DFT results

compound, case, method, remark, "monolayer thickness (from the uncoated surface's top atom to the molecules', not counting H) [Å]"
bare Cu(100) surface, "ordered monolayer of the sulfonic acid C6H6O3S (R-SO3H → RSO3* + ½ H2, R = phenyl), molecular coverage 3.94 nm⁻², 2 per periodic cell", rev-vdW-DF2, this kind of calculation missed its lab check, 6.9
bare Pt(111) surface, "ordered monolayer of the phosphonic acid C6H7O3P (R-PO(OH)2 → RPO3H* + ½ H2, R = phenyl), molecular coverage 5 nm⁻², 2 per periodic cell", rev-vdW-DF2, this kind of calculation missed its lab check; includes a rearrangement of the surface, 7.4
bare RuAl(110), "ordered monolayer of the sulfonic acid C18H38O3S (R-SO3H → RSO3* + ½ H2, R = octadecyl), 3.99 molecules per nm², 1 per cell", rev-vdW-DF2, this kind of calculation missed its lab check; r2SCAN+rVV10's magnetism here may be an artefact, 19.1
clean rutile SnO2 (110) surface, "ordered monolayer of the phosphonic acid C11H26NO3P (R-PO(OH)2 → RPO3H* + H*, R = 11-aminoundecyl, H* on a surface anion), molecular coverage 4.66 nm⁻², 2 per periodic cell", rev-vdW-DF2, "this kind of calculation missed its lab check; sensitive to the slab's thickness; not every molecule is bonded to the surface; a proton has passed between the heads, so the equation gives their average form", 14.9
"bare tetragonal SrTiO3(001), SrO-ended", "ordered monolayer of the amine C6H7N (R-NH2 → RNH2*, R = phenyl), molecular coverage 2.2 nm⁻², 2 per periodic cell", rev-vdW-DF2, "this kind of calculation missed its lab check; protons moved, so the layer isn't quite the equation's product", 3.9
bare Au(111), "ordered monolayer of the carboxylic acid C11H5F17O2 (R-COOH → RCOO* + ½ H2, R = 1H,1H,2H,2H-perfluorodecyl), 2.29 molecules per nm², 1 per cell", rev-vdW-DF2, this kind of calculation missed its lab check; without the herringbone reconstruction, 11.1
"Si(110), with one H on each top Si atom", "ordered monolayer of the alkene C10H20 (Si-H* + R-CH=CH2 → Si-CH2CH2R*, R = octyl), 3.19 molecules per nm², 2 per cell", rev-vdW-DF2, this kind of calculation missed its lab check, 8.9
bare Ir(111), "ordered monolayer of the thiol C11H24OS (R-SH → RS* + ½ H2, R = 11-hydroxyundecyl), 3.93 molecules per nm², 1 per cell", rev-vdW-DF2, this kind of calculation missed its lab check, 12.5
bare Al(111) surface, "ordered monolayer of the alkyne C12H5F17 (R-C≡CH → RCC* + ½ H2, R = 1H,1H,2H,2H-perfluorodecyl), molecular coverage 2.42 nm⁻², 1 per periodic cell", rev-vdW-DF2, this kind of calculation missed its lab check, 10.8
bare Rh(111), "ordered monolayer of the sulfonic acid C18H38O3S (R-SO3H → RSO3* + ½ H2, R = octadecyl), 3.22 molecules per nm², 1 per cell", rev-vdW-DF2, this kind of calculation missed its lab check, 16.3
"β-Ga2O3, clean (010) surface", "ordered monolayer of the carboxylic acid C7H6O2 (R-COOH → RCOO* + H*, R = phenyl, H* on a surface anion), molecular coverage 1.46 nm⁻², 1 per periodic cell", rev-vdW-DF2, this kind of calculation missed its lab check, 4.7